Simulation summary

Na3AgTe (space group P6_3/m, hexagonal) was studied in revTPSS, where its calculated band gap equals 0.00 eV.
ScHfRuNi (space group F-43m) was studied in GGA-PBEsol, where its density of states within about 0.2 eV of the Fermi level equals 0.675 states/eV per atom, its mean Fermi velocity equals 4.479 10⁵ m/s, its shear modulus (Hill average) equals 58.44 GPa, its Young's modulus (Hill average) equals 156.7 GPa, its elastic constant C11 equals 224.1 GPa and its elastic constant C12 equals 133.3 GPa.